[r²SCAN] Pt5GeAs (P4/mmm): mean interband ε2 from 800 to 2500 nm = 26
[r²SCAN] Y₃CuIn₃Ge₂ (P6̄2m, no. 189): mean interband ε2 from 800 to 2500 nm = 31
[r²SCAN] ZrFeRh₄Zn₂ (P4/mmm, no. 123): mean interband ε2 from 800 to 2500 nm = 33
[r²SCAN] LuV₆Sn₆ (P6/mmm, no. 191): mean interband ε2 from 800 to 2500 nm = 39
[r²SCAN] ScPd₅B (P4/mmm, no. 123): mean interband ε2 from 800 to 2500 nm = 22
[r²SCAN] Sc4SbPSe2 (P2/m): mean interband ε2 from 800 to 2500 nm = 6.7
[r²SCAN] YPdGa₃ (Pnma, no. 62): mean interband ε2 from 800 to 2500 nm = 38
[r²SCAN] VRuIrPt (Pmmm): mean interband ε2 from 800 to 2500 nm = 65
[r²SCAN] Pd8As (I4/mmm): mean interband ε2 from 800 to 2500 nm = 68
[r²SCAN] Ca₂RhN₂ (I4/mmm, no. 139): mean interband ε2 from 800 to 2500 nm = 13
[r²SCAN] Pd₈CuSi₂ (C2/m, no. 12): mean interband ε2 from 800 to 2500 nm = 37
[r²SCAN] HfNbB2 (Amm2): mean interband ε2 from 800 to 2500 nm = 14
[r²SCAN] Ti₃Ru₂Au (P4/mmm, no. 123): mean interband ε2 from 800 to 2500 nm = 32
[r²SCAN] Ta₂RhPt (I4/mmm, no. 139): mean interband ε2 from 800 to 2500 nm = 19
[r²SCAN] VCoNiZn (P4mm, no. 99): mean interband ε2 from 800 to 2500 nm = 27
[r²SCAN] Pd₅Au₆Sn (Immm, no. 71): mean interband ε2 from 800 to 2500 nm = 38
[r²SCAN] U₂CoC₂H (Immm, no. 71): mean interband ε2 from 800 to 2500 nm = 27
[r²SCAN] Y₆SnP₃S₂ (C2/m, no. 12): mean interband ε2 from 800 to 2500 nm = 9.3
[r²SCAN] MoCrPt₆ (P4/mmm, no. 123): mean interband ε2 from 800 to 2500 nm = 72
[r²SCAN] Li₂PtP₂ (P4/mbm, no. 127): mean interband ε2 from 800 to 2500 nm = 4.0
[r²SCAN] HfIrZn (Cmcm, no. 63): mean interband ε2 from 800 to 2500 nm = 21
[r²SCAN] La₃RuGa₃Ge₂ (P6̄2m, no. 189): mean interband ε2 from 800 to 2500 nm = 20
[r²SCAN] Zr₆RuBi₂ (P6̄2m, no. 189): mean interband ε2 from 800 to 2500 nm = 36
[r²SCAN] La2Ir4ZnGe3 (P-4m2): mean interband ε2 from 800 to 2500 nm = 27